Ca2Fe2TaN5 (P21) by HSE => calculated least direct gap 2.70 eV, density 5.20 g/cm³
XeBr2 (Pmma), no spin by r2SCAN+rVV10 => calculated band gap 1.6 eV
Sc2Te3 (Immm) by r2SCAN+rVV10 => net magnetic moment 0.0 μB/atom
InAlSn3N4 (Pc) by r2SCAN+rVV10 => density 6.50 g/cm³, energy above competing phases 83 meV/atom, cohesive energy 4.33 eV/atom, states at Fermi level 0.11 per eV per atom